DFT results

Compound & Space group & Case & Functional & Remark & First plasmon energy Ep (best-conducting or mean polarisation) [eV] \\
\hline
Cu2Y & Imma & - & r2SCAN, for the best-conducting or the mean polarisation & above a zero of ε1 at 2.52 eV that is too damped to count & 12.81 \\
AsGeMg & Cmcm & - & r2SCAN, for the best-conducting or the mean polarisation & - & 1.97 \\
BaNi2P2 & I4/mmm & - & r2SCAN+rVV10, for the best-conducting or the mean polarisation & above a zero of ε1 at 1.94 eV that is too damped to count & 13.06 \\
PtGaGe & P4/nmm & wavelength: 1240, thickness: 10 & r2SCAN, for the best-conducting or the mean polarisation & - & 16.38 \\
BLi2 & Cmcm & - & r2SCAN, for the best-conducting or the mean polarisation & - & 7.36 \\
CTlZr3 & Pm-3m & - & r2SCAN, for the best-conducting or the mean polarisation & - & 9.11 \\
Cd2Sr3 & P4/mbm & - & r2SCAN, for the best-conducting or the mean polarisation & - & 8.33 \\
Bi2Li3Pd2 & P-4m2 & - & r2SCAN, for the best-conducting or the mean polarisation & - & 2.46 \\
F2SSc2 & P-3m1 & wavelength: 633, thickness: 10 & PBEsol, for the best-conducting or the mean polarisation & - & 3.13 \\
CaGe2Pd2 & I4/mmm & - & r2SCAN, for the best-conducting or the mean polarisation & - & 14.46 \\
RaBaCu4As4 & Cmmm & - & r2SCAN, for the best-conducting or the mean polarisation & - & 1.68 \\
Au2Hf & I4/mmm & - & r2SCAN, for the best-conducting or the mean polarisation & - & 11.03 \\
CdInMg & P4mm & - & r2SCAN, for the best-conducting or the mean polarisation & - & 10.33 \\
Ga26N25Na8 & P3m1 & wavelength: 1064, thickness: 10 & r2SCAN, for the best-conducting or the mean polarisation & - & 1.93 \\
Bi2CsPt2 & I4/mmm & wavelength: 1550, thickness: 10 & PBE, for the best-conducting or the mean polarisation & - & 1.24 \\
AlCa2Mg3 & P63/mmc & - & r2SCAN, for the best-conducting or the mean polarisation & - & 10.79 \\
YBiTe8 & P4mm & - & r2SCAN, for the best-conducting or the mean polarisation & - & 17.09 \\
Ga4Na & I4/mmm & - & r2SCAN, for the best-conducting or the mean polarisation & above a zero of ε1 at 1.38 eV that is too damped to count & 13.31 \\
Mg2Ru2Ti & I4/mmm & wavelength: 633, thickness: 10 & PBEsol, for the best-conducting or the mean polarisation & above a zero of ε1 at 1.39 eV that is too damped to count & 11.25 \\
BaCd2In2 & I4/mmm & - & r2SCAN, for the best-conducting or the mean polarisation & - & 9.04 \\
AuK2Li7 & Amm2 & - & r2SCAN, for the best-conducting or the mean polarisation & - & 4.56 \\
SbTe4Y & P4/nmm & wavelength: 850, thickness: 10 & r2SCAN, for the best-conducting or the mean polarisation & - & 17.28 \\
B2Ru2Y & Fddd & - & r2SCAN, for the best-conducting or the mean polarisation & above a zero of ε1 at 1.09 eV that is too damped to count & 15.71 \\
Pd2Sr3 & P4/mbm & - & r2SCAN, for the best-conducting or the mean polarisation & above a zero of ε1 at 0.20 eV that is too damped to count & 6.84 \\